orthorhombic barium fluoride (No. 62), (001) surface, slab thickness = 16.0 Å by revPBE → theoretical smallest direct gap 5.732 eV; vs lab value: bulk BaF2 (fluorite, Fm-3m): smallest direct gap 11.0 eV (single crystal, Γ15-Γ1 interband transition, above exciton peak, reflection spectra)
SrSnS3 (No. 62) by r²SCAN → theoretical smallest direct gap 1.412 eV
GaAl4P5 (No. 160), (11-20) surface, slab thickness = 7.7 Å by PBEsol+D3 → theoretical smallest direct gap 1.457 eV
LaYGeI2 (R3m) by LDA (VWN) → theoretical smallest direct gap 0.357 eV
θ-aluminium oxide (No. 12), (001) surface, slab thickness = 21.9 Å by PBE0@PBE → theoretical smallest direct gap 5.368 eV; vs lab value: bulk Al2O3 (α (sapphire), R-3c): band gap 8.8 eV
GaAlAs2 (No. 31) by PBE+SOC → theoretical smallest direct gap 1.124 eV
Cd2SeTe (P3m1), (11-20) surface, 6.6 Å film by HSEsol → theoretical smallest direct gap 2.569 eV
scheelite-type CaZnF4, (001) surface, slab thickness = 11.2 Å by HSE06@PBE → theoretical smallest direct gap 7.315 eV
diaspore (HAlO2) by PBE0@PBE → theoretical smallest direct gap 8.626 eV
silicon dicarbide (No. 164), (11-20) surface, slab thickness = 4.4 Å by r²SCAN → theoretical smallest direct gap 0.299 eV
rock salt lead(II) telluride (No. 225), (001) surface, slab thickness = 9.8 Å by GGA-PBEsol → theoretical smallest direct gap 0.649 eV; vs lab value: bulk PbTe (rocksalt, Fm-3m): smallest direct gap 0.32 eV (300 K)
t-hafnium dioxide by PBE0@PBE → theoretical smallest direct gap 7.263 eV; vs lab value: HfO2 (phase not stated): smallest direct gap 5.9 eV
In5P3Sb2 (I-4m2) by r²SCAN → theoretical smallest direct gap 0.261 eV
Ge2Si (No. 63), (001) surface, film thickness: 6.6 Å, termination: H by HSE06@PBE → theoretical smallest direct gap 1.382 eV
SrAlGeH (No. 156), (11-20) surface, slab thickness = 8.5 Å by GGA-PBE → theoretical smallest direct gap 0.862 eV
BaMgC2O6 (R-3m) by HSE06@PBE → theoretical smallest direct gap 6.224 eV